{"formula": "TaWCo₆", "sg": "No. 187", "case": "+2% isotropic strain within the (101̄0) plane", "xc": "PBE", "volume [Å³/atom]": 12.1}